DFT results

When CdHgSe2 [P3m1] (+0.75% uniaxial strain along [1-100]) is calculated with GGA-PBE, the energy relative to the unstrained structure is 0.155 meV/atom and the uniaxial stress (+ tensile, − compressive) is 0.281 GPa.

We ran SevenNet-l3i5 (machine-learned potential) on SnGe₂Te₃ [#156] (remark: without LO-TO splitting) and found that its highest optical phonon frequency at Γ is 171 1/cm.

When TlInPAs [#25] is calculated with PET-OMat-S (machine-learned potential), the wavenumber of the lowest-lying optical phonon at the Brillouin zone centre (negative if imaginary) is 42.18 1/cm.

We ran GGA-PBEsol on Ti₃Co₃Ge₂Si [#189] (-4.5% (0001) biaxial strain, out-of-plane dimension fixed) and found that its average nearest-neighbour interatomic distance is 2.352 angstrom, its minimum first-shell distance around Ti is 2.510 angstrom and its longest Ti bond length in the first coordination shell is 2.979 angstrom.